Langmuir–Hinshelwood reaction of Ir(acac)2 with atomic oxygen to give Ir(CH3C(O)CC(CH3)O)(acac)* and OH* on the Ir(211) facet, acac: acetylacetonate
functional: harmonic transition-state theory on RPBE//rev-vdW-DF2
remark: the barrier may be too low, as DFT didn't follow the whole path; the barrier may be far too high, as the path may not begin at the reactant's lowest pose
log10 of the forward rate constant in s⁻¹ (200 °C, per site at unit coverages): -9.4
log10 of the forward rate constant in s⁻¹ (300 °C, per site at unit coverages): -5.5
log10 of the forward rate constant in s⁻¹ (400 °C, per site at unit coverages): -2.8
log10 of the backward rate constant in s⁻¹ (300 °C, per site at unit coverages): -10.3

CH2CHCH* ⟶ CH2CHC* + H* at the Si-terminated (011) facet of PtSi (lattice constants b < a < c)
functional: harmonic transition-state theory on RPBE//rev-vdW-DF2
log10 of the forward rate constant in s⁻¹ (200 °C): -11.2
log10 of the forward rate constant in s⁻¹ (300 °C): -7.0
log10 of the forward rate constant in s⁻¹ (400 °C): -4.0
log10 of the backward rate constant in s⁻¹ (300 °C, per site at unit coverages): 2.6

the reaction CH2CCHCCH2* → CH2CCHCCH* + H* on Al/Rh-terminated RhAl(110)
functional: harmonic transition-state theory on r²SCAN+rVV10//rev-vdW-DF2
remark: the same calculation in rev-vdW-DF2 missed its lab check on barriers; the barrier may be far too high, as the path may not begin at the reactant's lowest pose
log10 of the forward rate constant in s⁻¹ (200 °C): 6.2
log10 of the forward rate constant in s⁻¹ (300 °C): 7.5
log10 of the forward rate constant in s⁻¹ (400 °C): 8.4
log10 of the backward rate constant in s⁻¹ (300 °C, per site at unit coverages): 6.8

H-elimination step BHN(C(CH3)(NCH3))(CH3)(ad) → BN(C(CH3)(NCH3))(CH3)(ad) + H(ad) on Ru(10-15)
functional: harmonic transition-state theory on r²SCAN+rVV10//rev-vdW-DF2
remark: the same calculation in rev-vdW-DF2 missed its lab check on barriers; a bond is so stretched that an adsorbate may be little more than its pieces
log10 of the forward rate constant in s⁻¹ (200 °C): 12.4
log10 of the forward rate constant in s⁻¹ (300 °C): 12.3
log10 of the forward rate constant in s⁻¹ (400 °C): 12.3

reaction ring-C6* → chain-C6* on Si-terminated tetragonal MoSi2(112), chain-C6: a chain of bare carbon atoms, ring-C6: a ring of bare carbon atoms
functional: harmonic transition-state theory on optB88-vdW//rev-vdW-DF2
remark: the same calculation in rev-vdW-DF2 missed its lab check on barriers; a pose that displaces a surface atom is lower; the surface itself rearranges
log10 of the forward rate constant in s⁻¹ (200 °C): 4.9
log10 of the forward rate constant in s⁻¹ (300 °C): 6.3
log10 of the forward rate constant in s⁻¹ (400 °C): 7.4

the reaction BBr* → B* + Br* on Mo(110)
functional: harmonic transition-state theory on rev-vdW-DF2
remark: this method missed its lab check on barriers
log10 of the forward rate constant in s⁻¹ (200 °C): 11.5
log10 of the forward rate constant in s⁻¹ (300 °C): 11.6
log10 of the forward rate constant in s⁻¹ (400 °C): 11.7
log10 of the backward rate constant in s⁻¹ (300 °C, per site at unit coverages): 4.3

SiHN(CH3)2* → SiN(CH3)2* + H* on the Si-terminated C54-TiSi2(111) surface
functional: harmonic transition-state theory on RPBE//rev-vdW-DF2
log10 of the forward rate constant in s⁻¹ (200 °C): 6.9
log10 of the forward rate constant in s⁻¹ (300 °C): 7.9
log10 of the forward rate constant in s⁻¹ (400 °C): 8.7
log10 of the backward rate constant in s⁻¹ (300 °C, per site at unit coverages): 10.6

splitting of chemisorbed Rh(CH2CHCH2) into a rhodium adatom and adsorbed CH2CHCH2 on Rh(111)
functional: harmonic transition-state theory on rev-vdW-DF2
remark: this method missed its lab check on barriers
log10 of the forward rate constant in s⁻¹ (200 °C): 8.5
log10 of the forward rate constant in s⁻¹ (300 °C): 9.1
log10 of the forward rate constant in s⁻¹ (400 °C): 9.5
log10 of the backward rate constant in s⁻¹ (300 °C, per site at unit coverages): 10.7

loss of one H atom from adsorbed CH3C to the W(110) surface, leaving CH2C* and H*
functional: harmonic transition-state theory on r²SCAN+rVV10//rev-vdW-DF2
remark: the same calculation in rev-vdW-DF2 missed its lab check on barriers
log10 of the forward rate constant in s⁻¹ (200 °C): 6.9
log10 of the forward rate constant in s⁻¹ (300 °C): 7.8
log10 of the forward rate constant in s⁻¹ (400 °C): 8.4
log10 of the backward rate constant in s⁻¹ (300 °C, per site at unit coverages): 6.0

dissociation of adsorbed SiHF2 into SiF2* and H* on Si-terminated NbSi2(10-12)
functional: harmonic transition-state theory on RPBE//rev-vdW-DF2
log10 of the forward rate constant in s⁻¹ (200 °C): 11.2
log10 of the forward rate constant in s⁻¹ (300 °C): 11.5
log10 of the forward rate constant in s⁻¹ (400 °C): 11.8
log10 of the backward rate constant in s⁻¹ (300 °C, per site at unit coverages): 8.6

reaction H2* + Cl* → HCl* + H* on Al-terminated RuAl(100)
functional: harmonic transition-state theory on optB88-vdW//rev-vdW-DF2
remark: the same calculation in rev-vdW-DF2 missed its lab check on barriers; probably too high; only an estimate, as no saddle converged
log10 of the forward rate constant in s⁻¹ (200 °C, per site at unit coverages): -5.4
log10 of the forward rate constant in s⁻¹ (300 °C, per site at unit coverages): -2.5
log10 of the forward rate constant in s⁻¹ (400 °C, per site at unit coverages): -0.5

CH3NH(ads) → CH2NH(ads) + H(ads) on NiSi(010) (Ni/Si termination, b < a < c)
functional: harmonic transition-state theory on r²SCAN+rVV10//rev-vdW-DF2
remark: the same calculation in rev-vdW-DF2 missed its lab check on barriers; the barrier may be too low, as DFT didn't follow the whole path
log10 of the forward rate constant in s⁻¹ (200 °C): 6.2
log10 of the forward rate constant in s⁻¹ (300 °C): 7.3
log10 of the forward rate constant in s⁻¹ (400 °C): 8.2
log10 of the backward rate constant in s⁻¹ (300 °C, per site at unit coverages): 2.2

the reaction AlF2I* → AlFI* + F* on Al-terminated Al3Ti(110)
functional: harmonic transition-state theory on RPBE//rev-vdW-DF2
log10 of the forward rate constant in s⁻¹ (200 °C): 7.1
log10 of the forward rate constant in s⁻¹ (300 °C): 8.2
log10 of the forward rate constant in s⁻¹ (400 °C): 8.9
log10 of the backward rate constant in s⁻¹ (300 °C, per site at unit coverages): 11.5
log10 of the reaction probability per collision from the gas (300 °C): 0.0

decomposition of adsorbed Al(CH2CHCH2)I2 to adsorbed AlI2 and adsorbed CH2CHCH2 on Al/Ir-terminated IrAl(110)
functional: harmonic transition-state theory on r²SCAN+rVV10//rev-vdW-DF2
remark: the same calculation in rev-vdW-DF2 missed its lab check on barriers
log10 of the forward rate constant in s⁻¹ (200 °C): 1.2
log10 of the forward rate constant in s⁻¹ (300 °C): 3.4
log10 of the forward rate constant in s⁻¹ (400 °C): 4.9
log10 of the backward rate constant in s⁻¹ (300 °C, per site at unit coverages): 3.7
log10 of the reaction probability per collision from the gas (300 °C): 0.0

the reaction AlH2(Me-amd)* → AlH2* + Me-amd* on Al/Ni-terminated NiAl(110), Me-amd: N,N'-dimethylacetamidinate
functional: harmonic transition-state theory on RPBE//rev-vdW-DF2
log10 of the forward rate constant in s⁻¹ (200 °C): -4.6
log10 of the forward rate constant in s⁻¹ (300 °C): -2.0
log10 of the forward rate constant in s⁻¹ (400 °C): -0.2
log10 of the backward rate constant in s⁻¹ (300 °C, per site at unit coverages): 8.4
log10 of the reaction probability per collision from the gas (300 °C): -8.4

decomposition of adsorbed Ti(HI)NI3 to adsorbed TiNI3 and adsorbed HI on N/Ti-terminated TiN(100)
functional: harmonic transition-state theory on r²SCAN+rVV10//rev-vdW-DF2
remark: the same calculation in rev-vdW-DF2 missed its lab check on barriers; no saddle was found on the path
log10 of the forward rate constant in s⁻¹ (200 °C): 11.5
log10 of the forward rate constant in s⁻¹ (300 °C): 11.8
log10 of the forward rate constant in s⁻¹ (400 °C): 12.1
log10 of the backward rate constant in s⁻¹ (300 °C, per site at unit coverages): 10.9

SiH2SiH2 fragmentation from the adsorbed state to give 2 SiH2* on Si-terminated, (210)-oriented TiSi (cell edges b < c < a)
functional: harmonic transition-state theory on optB88-vdW//rev-vdW-DF2
remark: the same calculation in rev-vdW-DF2 missed its lab check on barriers; the saddle has no imaginary mode on a rigid slab
log10 of the forward rate constant in s⁻¹ (200 °C): 4.9
log10 of the forward rate constant in s⁻¹ (300 °C): 6.3
log10 of the forward rate constant in s⁻¹ (400 °C): 7.4
log10 of the backward rate constant in s⁻¹ (300 °C, per site at unit coverages): 9.2

the reaction SiHI3* → SiI3* + H* on Cu(111)
functional: harmonic transition-state theory on r²SCAN+rVV10//rev-vdW-DF2
remark: the same calculation in rev-vdW-DF2 missed its lab check on barriers; it probably has a faster way to split; no saddle was found on the path; further bonds break past the saddle
log10 of the forward rate constant in s⁻¹ (200 °C): 10.2
log10 of the forward rate constant in s⁻¹ (300 °C): 10.8
log10 of the forward rate constant in s⁻¹ (400 °C): 11.2
log10 of the backward rate constant in s⁻¹ (300 °C, per site at unit coverages): -0.3
log10 of the reaction probability per collision from the gas (300 °C): 0.0

cleavage of CH3C(CH2)NCHCNC* into CH3C(CH2)NCHC* and CN* on δ-Ni2Si(100) terminated by Ni (axis convention b < a < c)
functional: harmonic transition-state theory on optB88-vdW//rev-vdW-DF2
remark: the same calculation in rev-vdW-DF2 missed its lab check on barriers
log10 of the forward rate constant in s⁻¹ (200 °C): 4.9
log10 of the forward rate constant in s⁻¹ (300 °C): 6.4
log10 of the forward rate constant in s⁻¹ (400 °C): 7.4

reaction Al(CH3CH(CH3)O)(C2H5)* → Al(CH3CH(CH3)O)* + C2H5* on Al-terminated γ-TiAl(110)
functional: harmonic transition-state theory on optB88-vdW//rev-vdW-DF2
remark: the same calculation in rev-vdW-DF2 missed its lab check on barriers
log10 of the forward rate constant in s⁻¹ (200 °C): 3.7
log10 of the forward rate constant in s⁻¹ (300 °C): 5.3
log10 of the forward rate constant in s⁻¹ (400 °C): 6.5
log10 of the backward rate constant in s⁻¹ (300 °C, per site at unit coverages): 11.7

CH3CC(ads) → CH2CC(ads) + H(ads) on CoSi(100) with mixed Co/Si termination
functional: harmonic transition-state theory on rev-vdW-DF2
remark: this method missed its lab check on barriers
log10 of the forward rate constant in s⁻¹ (200 °C): 4.0
log10 of the forward rate constant in s⁻¹ (300 °C): 5.5
log10 of the forward rate constant in s⁻¹ (400 °C): 6.5
log10 of the backward rate constant in s⁻¹ (300 °C, per site at unit coverages): 9.6

CCHCHCHCHC* → CHCHCHC* + CHC* on Si-terminated Mo3Si(110)
functional: harmonic transition-state theory on RPBE//rev-vdW-DF2
log10 of the forward rate constant in s⁻¹ (200 °C): 2.1
log10 of the forward rate constant in s⁻¹ (300 °C): 4.2
log10 of the forward rate constant in s⁻¹ (400 °C): 5.8
log10 of the backward rate constant in s⁻¹ (300 °C, per site at unit coverages): 5.2

CH3CO* ⟶ CH2CO* + H* at the Si-terminated (011) facet of IrSi (lattice constants b < a < c)
functional: harmonic transition-state theory on RPBE//rev-vdW-DF2
log10 of the forward rate constant in s⁻¹ (200 °C): 0.4
log10 of the forward rate constant in s⁻¹ (300 °C): 2.5
log10 of the forward rate constant in s⁻¹ (400 °C): 4.0
log10 of the backward rate constant in s⁻¹ (300 °C, per site at unit coverages): 6.0

Ta(CH3OH)(CH3O)(NH)* → Ta(CH3O)(NH)* + CH3OH* on the N-terminated ε-TaN(10-11) surface
functional: harmonic transition-state theory on rev-vdW-DF2
remark: this method missed its lab check on barriers
log10 of the forward rate constant in s⁻¹ (200 °C): 7.7
log10 of the forward rate constant in s⁻¹ (300 °C): 8.8
log10 of the forward rate constant in s⁻¹ (400 °C): 9.6
log10 of the backward rate constant in s⁻¹ (300 °C, per site at unit coverages): 4.4